Calculations on the aqueous equilibrium [In(C4H4O6)(H2O)4]⁺ + H2O ⇌ [In(C4H4O6)(OH)(H2O)4] + H⁺ (ligand, in any protonation state: L-tartrate) with ωB97M-V/C-PCM//B3LYP-D4 with no outer waters and a literature proton hydration energy (remark: the same calculation in ωB97M-V/SMD missed its lab check) yield a pKa value at 25 °C of -3.4.

Calculations on the aqueous equilibrium [Au(HSO4)(H2O)3]²⁺ ⇌ [Au(SO4)(H2O)3]⁺ + H⁺ (ligand, in any protonation state: sulfate) with ωB97M-V/SMD//B3LYP-D4 with 12 explicit outer waters (remark: this method missed its lab check; the method's mean absolute error on like measurements is 1.6 log units) yield a pKa value at 25 °C of -8.1 and a standard reaction free energy ΔG° at 25 °C of -46.2 kJ/mol.

Calculations on the acid dissociation [Ru(C10H13N2O8)(H2O)] ⇌ [Ru(C10H12N2O8)(H2O)]⁻ + H⁺ in water (ligand, in any protonation state: ethylenediaminetetraacetate) with ωB97M-V/SMD//B3LYP-D4 with no outer waters and a literature proton hydration energy (remark: this method missed its lab check; the method's mean absolute error on like measurements is 4.1 log units) yield a pKa value at 25 °C of 0.7 and a standard reaction free energy ΔG° at 25 °C of 4.3 kJ/mol.

Calculations on the reaction [Bi(NH2OH)(H2O)7]³⁺ ⇌ [Bi(NH2OH)(OH)(H2O)6]²⁺ + H⁺ in aqueous solution (ligand, in any protonation state: hydroxylamine) with DLPNO-CCSD(T)/CBS//B3LYP-D4 plus ωB97M-V/SMD solvation with no outer waters and a literature proton hydration energy (remark: the same calculation in ωB97M-V/SMD missed its lab check; the method's mean absolute error on like measurements is 4.4 log units) yield a pKa value at 25 °C of 0.9.

Calculations on the loss of H⁺ and H2O from [Ca(C5H7O2)(H2O)5]⁺ to give [Ca(C5H7O2)(OH)(H2O)3] in water (ligand, in any protonation state: acetylacetonate) with r²SCAN-D4/SMD//B3LYP-D4 with 12 explicit outer waters (remark: the same calculation in ωB97M-V/SMD missed its lab check; the method's mean absolute error on like measurements is 2.6 log units) yield a pKa value at 25 °C of 11.5.

Calculations on the loss of H⁺ and H2O from [La(C6H4O2)(H2O)6]⁺ to give [La(C6H4O2)(OH)(H2O)4] in water (ligand, in any protonation state: catecholate) with ωB97M-V/SMD//B3LYP-D4 with 12 explicit outer waters (remark: this method missed its lab check; the method's mean absolute error on like measurements is 1.6 log units) yield a pKa value at 25 °C of 12.3 and a standard reaction free energy ΔG° at 25 °C of 70.5 kJ/mol.

Calculations on the aqueous equilibrium [Sn(C6H5O2)(H2O)2]⁺ ⇌ [Sn(C6H4O2)(H2O)2] + H⁺ (ligand, in any protonation state: catecholate) with DLPNO-CCSD(T)/CBS//B3LYP-D4 plus ωB97M-V/SMD solvation with no outer waters and a literature proton hydration energy (remark: the same calculation in ωB97M-V/SMD missed its lab check; the method's mean absolute error on like measurements is 4.4 log units) yield a pKa value at 25 °C of -1.1.

Calculations on the aqueous equilibrium [WO(C6H4O2)(C6H5O2)(OH)] ⇌ [WO(C6H4O2)2(OH)]⁻ + H⁺ (ligand, in any protonation state: catecholate) with ωB97M-V/C-PCM//B3LYP-D4 with no outer waters and a literature proton hydration energy (remark: the same calculation in ωB97M-V/SMD missed its lab check) yield a pKa value at 25 °C of -4.0.

With ωB97M-V/SMD//B3LYP-D4 with 12 explicit outer waters, we obtain for the reaction [Ce(NO3)(H2O)7]²⁺ ⇌ [Ce(NO3)(OH)(H2O)6]⁺ + H⁺ in aqueous solution (ligand, in any protonation state: nitrate) (remark: this method missed its lab check; the method's mean absolute error on like measurements is 1.6 log units) a pKa value at 25 °C of 10.9 and a standard reaction free energy ΔG° at 25 °C of 62.0 kJ/mol.

Calculations on the aqueous-phase conversion of [Ru(C2H4NO2)(H2O)4]⁺ to [Ru(C2H4NO2)(OH)(H2O)3] with release of H⁺ (ligand, in any protonation state: glycinate) with DLPNO-CCSD(T)/CBS//B3LYP-D4 plus ωB97M-V/SMD solvation with no outer waters and a literature proton hydration energy (remark: the same calculation in ωB97M-V/SMD missed its lab check; the method's mean absolute error on like measurements is 4.4 log units) yield a pKa value at 25 °C of 12.9.

With ωB97M-V/SMD//B3LYP-D4 with no outer waters and a literature proton hydration energy, we obtain for the loss of H⁺ and H2O from [Sc(C2H6O7P2)(H2O)5]⁺ to give [Sc(C2H5O7P2)(H2O)4] in water (ligand, in any protonation state: 1-hydroxyethane-1,1-diphosphonate) (remark: this method missed its lab check; the method's mean absolute error on like measurements is 4.1 log units) a pKa value at 25 °C of -0.9 and a standard reaction free energy ΔG° at 25 °C of -5.1 kJ/mol.

With ωB97M-V/SMD//B3LYP-D4 with no outer waters and a literature proton hydration energy, we obtain for the acid dissociation [Sn(SO4)(H2O)3] ⇌ [Sn(SO4)(OH)(H2O)2]⁻ + H⁺ in water (ligand, in any protonation state: sulfate) (remark: this method missed its lab check; the method's mean absolute error on like measurements is 4.1 log units) a pKa value at 25 °C of 2.8 and a standard reaction free energy ΔG° at 25 °C of 16.0 kJ/mol.